First-principles data

r2SCAN+rVV10 predicts that hexagonal Ca2CuPBr2 in P63/mmc has a volume of 24.6 Å³/atom.
r²SCAN predicts that tetragonal LiAlTiO4 in P4122 has a volume of 9.7 Å³/atom.
PBEsol predicts that CaNi2Si2 in I4/mmm (wavelength: 633, thickness: 10) has a yellowness b* of 7, a chroma C* of 8, a share of sunlight that a flat surface absorbs of 38 %, a transmittance of daylight through a film 10 nm thick of 43 %, a width of the hyperbolic range of photon energy of 0.00 eV and a contrast of the reflectance between polarisations at 633 nm of 4 points.
r²SCAN gives hexagonal GeHCl3 in P63 a field gradient Vzz at Cl of 24.62 10²¹ V/m², an asymmetry η of the gradient at Cl of 0.06, a quadrupole resonance frequency of ³⁵Cl of 24.34 MHz and a quadrupole coupling of ³⁵Cl of 48.64 MHz.
HSE06 predicts that monoclinic Ge5Te4Br2 in Cm has a calculated band gap of 0.81 eV.
the Bethe-Salpeter equation (on r2SCAN's bands) gives orthorhombic Ge2ClF3 in C2221 a total oscillator strength of the first bright exciton of 3.68 per nm³, a height of the lowest singlet exciton above the lowest triplet of 654.9 meV, a binding energy of the lowest singlet exciton by the Bethe-Salpeter equation of 0.761 eV and a height of the first bright exciton above the lowest singlet of 0.000 meV.
HSE06 predicts that orthorhombic Lu2TeS2 in Immm has a calculated least direct gap of 2.87 eV.
r²SCAN gives cubic YbPd3B in Pm-3m a density of 10.70 g/cm³, an energy above competing phases of 148 meV/atom, a cohesive energy of 4.71 eV/atom and a states at Fermi level of 1.55 per eV per atom.
r2SCAN+rVV10 gives rhombohedral LiGeBr3 in R-3 a lowest optical vibration at Γ of 49 cm⁻¹ and a highest vibration at Γ, with the longitudinal shift of 284 cm⁻¹.
r2SCAN+rVV10 predicts that tetragonal Ba2AgF6 in I4/mmm has a volume of 15.8 Å³/atom.
r2SCAN, from the optical spectrum gives tetragonal Ba5Nb8O18 in P4/mmm a plasma energy of the free electrons of 3.49 eV.
r2SCAN+rVV10 gives tetragonal CuInSnTe4 in I-4 a density of 5.90 g/cm³, an energy above competing phases of 16 meV/atom and a cohesive energy of 3.15 eV/atom.
r2SCAN+rVV10 gives hexagonal La2ThBe3Si3 in P63/mcm a formation energy of -0.64 eV/atom.
a learned potential, at 300 K with vibrations, on a structure that the potential relaxed and DFT didn't gives orthorhombic CoNiAs2 in Pnnm a volume at 300 K with vibrations by a learned potential of 13.86 Å³ per atom.
phonons alone in PBEsol, at 300 K, with spin-orbit coupling gives cubic Ta2ReTc in Fm-3m a phonon-limited resistivity at 300 K, with spin-orbit coupling of 4.65 μΩ cm and a mean free path of electrons at 300 K, with spin-orbit coupling of 41.3 nm.
r²SCAN gives Sc3Zr2S4 in P-3m1 a net magnetic moment of 0.00 μB/atom.
r²SCAN gives orthorhombic Rb3Sn2F7 in Fmm2 a density of 3.86 g/cm³, an energy above competing phases of 66 meV/atom and a cohesive energy of 3.91 eV/atom.
r2SCAN+D4 predicts that trigonal YHI2 in P3m1 has a formation energy of -1.13 eV/atom.
r2SCAN+rVV10 with independent particles and r2SCAN+rVV10's gap, where absorption reaches 1 per μm gives trigonal Sn2Sb2Te5 in P-3m1 (remark: by direct transitions alone, 0.14 eV above the indirect gap) a photon energy at which absorption reaches 1 per μm of 0.45 eV.
a calculation of effective masses (r2SCAN on HSE06's structure, without spin-orbit coupling) predicts that tetragonal CaHfN2 in P4/nmm has a mean hole mass of 0.70 mₑ, a density-of-states mass of the electrons of 1.10 mₑ, an electron mass in the lightest direction of 0.26 mₑ, an electrons' distance to the next band at their edge of 0.21 eV, a density-of-states mass of the holes in r2SCAN of 1.51 mₑ and a hole mass in the lightest direction of 0.53 mₑ.
HSE06 gives orthorhombic InGa2N3 in Cmc21 a calculated band gap of 2.19 eV.
r²SCAN predicts that stannite Cu2BeSnS4 has a formation energy of -0.62 eV/atom.
r2SCAN, quasi-harmonic to first order predicts that tetragonal GdY(PO4)2 in I-4m2 has a mean linear thermal expansion at 300 K by r2SCAN of 4.1 10⁻⁶/K, a mean linear thermal expansion from 300 to 1000 K by r2SCAN of 5.2 10⁻⁶/K, a mean Grüneisen parameter at 300 K by r2SCAN of 0.75 and a thermal pressure coefficient at 300 K by r2SCAN of 1.70 MPa/K.
r2SCAN+rVV10 predicts that triclinic K3RhH4F10 in P-1 has a volume of 13.6 Å³/atom.
G0W0 with spin-orbit coupling gives vacancy-ordered double perovskite K2PdCl6 in Fm-3m a calculated band gap of 3.26 eV.
As measured, NaSbO3 (R-3) has a band gap of 3.6 eV (ilmenite). HSE06 predicts that brizziite (NaSbO3) has a calculated least direct gap of 4.86 eV.
r²SCAN gives BaCaSi in P4/nmm a density of 3.37 g/cm³ and a cohesive energy of 3.47 eV/atom.
r2SCAN+rVV10 predicts that δ-UO3 (remark: without LO-TO splitting) has a highest zone-center phonon frequency of 454 cm-1.
r²SCAN predicts that orthorhombic Li6BeO4 in Pban has a formation energy of -2.07 eV/atom.
r²SCAN gives cubic LiNiGa2 in Fm-3m a formation energy of -0.38 eV/atom.
an optimally tuned hybrid (PBE-based, with a spin-orbit correction) gives TlBa2NbO6 in Fm-3m a calculated excess of the least direct gap over the band gap, by the optimally tuned hybrid of 0.28 eV.
r2SCAN+rVV10 with independent particles and HSE06's gap gives monoclinic (NH4)3Si4H8Cl3 in P2 (gap: HSE06, wavelength: 589, thickness: 500) a spread of the onset of absorption between polarisations of 1.75 eV, an absorption coefficient at 589 nm of 0.00 per μm, an electronic permittivity by independent particles of 3.35 and a Abbe number of 19.0.